DFT results

Task: estimate the HSE06 result for CuMg9O10 [#12].
Answer: electronic permittivity 3.19, refractive index 1.78, birefringence 0.029, reflectance below the gap 0.079 and electronic polarisability 18.7 Å³ per formula unit

Task: estimate the HSE06 result for CsCeS2 [#166].
Answer: electronic permittivity 4.38, refractive index 2.09, birefringence 0.145, reflectance below the gap 0.125 and electronic polarisability 15.9 Å³ per formula unit

Task: estimate the r2SCAN and r2SCAN+rVV10 result for Sn(PF6)F [#1].
Answer: electronic permittivity 2.51, ionic permittivity 11.8, refractive index 1.58, birefringence 0.017, reflectance below the gap 0.051 and electronic polarisability 8.85 Å³ per formula unit

Q: What does HSE06 give for MnSO4·H2O [C2/c]?
A: The electronic permittivity is 2.52, the refractive index is 1.59, the birefringence is 0.081, the reflectance below the gap is 0.052 and the electronic polarisability is 7.76 Å³ per formula unit.
When it is measured, the refractive index is 1.562 (szmikite, at 589 nm).

Task: estimate the HSE06 result for RbHSO4 [#14].
Answer: electronic permittivity 2.17, refractive index 1.47, birefringence 0.047, reflectance below the gap 0.037 and electronic polarisability 6.90 Å³ per formula unit
In experiments on it, the refractive index is 1.473 (at 589 nm, only one index listed).

Task: estimate the r2SCAN result for CuInZrSe2S [#63].
Answer: electronic permittivity 13.6, ionic permittivity 46.1, refractive index 3.69, birefringence 0.309, reflectance below the gap 0.329 and electronic polarisability 25.9 Å³ per formula unit

Task: estimate the r2SCAN+U and HSE06 result for CrVAsO6 [#102].
Answer: electronic permittivity 5.60, ionic permittivity 15.0, refractive index 2.37, birefringence 0.153, reflectance below the gap 0.165 and electronic polarisability 12.4 Å³ per formula unit

Task: estimate the r2SCAN+U and HSE06 result for CrGeNbO6 [#102].
Answer: electronic permittivity 4.95, ionic permittivity 16.3, refractive index 2.22, birefringence 0.152, reflectance below the gap 0.144 and electronic polarisability 12.6 Å³ per formula unit

Q: What does HSE06 give for h-MnInO3 [#185]?
A: The electronic permittivity is 4.90, the refractive index is 2.21, the birefringence is 0.106, the reflectance below the gap is 0.143 and the electronic polarisability is 7.82 Å³ per formula unit.

Q: What does r2SCAN give for Bi4O3(BO3)2 [#14]?
A: The electronic permittivity is 5.00, the ionic permittivity is 42.7, the refractive index is 2.24, the birefringence is 0.045, the reflectance below the gap is 0.146 and the electronic polarisability is 27.9 Å³ per formula unit.

Q: What does r2SCAN give for zircon-type NdVO4?
A: The electronic permittivity is 3.91, the ionic permittivity is 6.66, the refractive index is 1.98, the birefringence is 0.202, the reflectance below the gap is 0.108 and the electronic polarisability is 10.3 Å³ per formula unit.

Task: estimate the r2SCAN and r2SCAN+rVV10 result for Zn2P2Se6 [#12].
Answer: electronic permittivity 7.55, ionic permittivity 7.65, refractive index 2.75, birefringence 0.745, reflectance below the gap 0.218 and electronic polarisability 37.6 Å³ per formula unit